First-principles data

Calculations on monoclinic Sc$_{4}$As$_{2}$PS [No. 10] with r2SCAN yield a superconducting temperature at other mu star (0.10) of 0.00 K and a superconducting temperature at other mu star (0.16) of 0.00 K.

Calculations on body-centered cubic tantalum with r2SCAN yield a superconducting temperature at other mu star (0.10) of 10 K and a superconducting temperature at other mu star (0.16) of 7.2 K.

With r2SCAN, we obtain for tetragonal Pt$_{5}$Pd$_{2}$Zr [No. 139] a superconducting temperature at other mu star (0.10) of 0.23 K and a superconducting temperature at other mu star (0.16) of 0.00 K.

Calculations on TaW [Cmmm] with r2SCAN yield a superconducting temperature at other mu star (0.10) of 1.2 K and a superconducting temperature at other mu star (0.16) of 0.24 K.

Calculations on hexagonal TaBaS$_{3}$ [No. 194] with PBEsol with spin–orbit coupling yield a superconducting temperature at other mu star (0.10) of 1.6 K and a superconducting temperature at other mu star (0.16) of 0.45 K.

Calculations on indium antimonide-IV [No. 63] with PBEsol with spin–orbit coupling yield a superconducting temperature at other mu star (0.10) of 1.9 K and a superconducting temperature at other mu star (0.16) of 0.83 K.

With r2SCAN, we obtain for cubic W$_{3}$Ta [No. 225] a superconducting temperature at other mu star (0.10) of 0.00 K and a superconducting temperature at other mu star (0.16) of 0.00 K.

With r2SCAN, we obtain for CaRu2As2 [I4/mmm] a superconducting temperature at other mu star (0.10) of 0.00 K and a superconducting temperature at other mu star (0.16) of 0.00 K.

Calculations on Ta4C3 [R3m] with PBEsol with spin–orbit coupling yield a superconducting temperature at other mu star (0.10) of 0.00 K and a superconducting temperature at other mu star (0.16) of 0.00 K.

With r2SCAN, we obtain for Zr2NiP [P21/m] a superconducting temperature at other mu star (0.10) of 0.42 K and a superconducting temperature at other mu star (0.16) of 0.00 K.

With r2SCAN, we obtain for tetragonal ZnPt$_{3}$Ca$_{2}$Si$_{4}$ [No. 115] a superconducting temperature at other mu star (0.10) of 2.3 K and a superconducting temperature at other mu star (0.16) of 0.85 K.

Calculations on hexagonal Ir$_{3}$Zr$_{5}$ [No. 193] with r2SCAN yield a superconducting temperature at other mu star (0.10) of 5.0 K and a superconducting temperature at other mu star (0.16) of 2.7 K.

Calculations on La2IrIn8 [P4/mmm] with r2SCAN yield a superconducting temperature at other mu star (0.10) of 0.36 K and a superconducting temperature at other mu star (0.16) of 0.00 K.

With r2SCAN, we obtain for orthorhombic PdNbSi [No. 62] a superconducting temperature at other mu star (0.10) of 3.4 K and a superconducting temperature at other mu star (0.16) of 1.3 K.

With r2SCAN, we obtain for orthorhombic WTi [No. 38] a superconducting temperature at other mu star (0.10) of 2.8 K and a superconducting temperature at other mu star (0.16) of 0.88 K.

Calculations on CuAu-type InMg with r2SCAN yield a superconducting temperature at other mu star (0.10) of 1.2 K and a superconducting temperature at other mu star (0.16) of 0.33 K.